DFT results

- YInSc2Te2 (P4mm), -0.8% biaxial strain in the (001) plane: PBEsol electronic density of states near the Fermi level (within about 0.2 eV) 1.038 states/eV per atom, E_strain 1.015 meV atom⁻¹, average in-plane stress (tensile positive) -0.617 GPa
- AuCu3 (P6_3/mmc): LDA electronic density of states near the Fermi level (within about 0.2 eV) 0.316 states/eV per atom
- CdCo2P2 (I4/mmm), biaxially strained by +0.75% in the (100) plane: optB88-vdW electronic density of states near the Fermi level (within about 0.2 eV) 0.699 states/eV per atom, E_strain 1.012 meV atom⁻¹, average in-plane stress (tensile positive) 1.597 GPa
- MgTa2C (R3m): HSEsol electronic density of states near the Fermi level (within about 0.2 eV) 0.266 states/eV per atom, average Fermi velocity 3.994 10⁵ m/s
- WPt5 (P-62m), at p = 6 GPa: HSE12s electronic density of states near the Fermi level (within about 0.2 eV) 0.800 states/eV per atom
- Sc6Ga2N (Fm-3m), biaxially strained by +1% in the (001) plane: AM05 electronic density of states near the Fermi level (within about 0.2 eV) 0.886 states/eV per atom
- LaAg2Al2 (I4/mmm), biaxially strained by +1.5% in the (110) plane: LDA electronic density of states near the Fermi level (within about 0.2 eV) 0.673 states/eV per atom, E_strain 3.220 meV atom⁻¹, average in-plane stress (tensile positive) 1.691 GPa
- B11 TiAg (P4/nmm): OFR2 electronic density of states near the Fermi level (within about 0.2 eV) 0.421 states/eV per atom, average Fermi velocity 4.326 10⁵ m/s
- Mg4IrCu (I422), at p = 5 GPa: r²SCAN electronic density of states near the Fermi level (within about 0.2 eV) 0.197 states/eV per atom
- NbVC (Cmmm): r²SCAN electronic density of states near the Fermi level (within about 0.2 eV) 0.596 states/eV per atom, intraband plasma frequency ωp (isotropic average) 3.621 eV, orientationally averaged ρλ figure of merit 13.34 10⁻¹⁶ Ω m²
- YAu2Si2 (I4/mmm), +2.25% shear strain between [110] and [001]: HSE06 electronic density of states near the Fermi level (within about 0.2 eV) 0.190 states/eV per atom, E_strain 2.100 meV atom⁻¹, shear stress 1.618 GPa
- NbWTiC3 (P3m1): r²SCAN electronic density of states near the Fermi level (within about 0.2 eV) 0.441 states/eV per atom